Simulation summary

1. La8Ti3W13O51 (P3m1): r2SCAN, from the Fermi surface mean plasma frequency 2.74 eV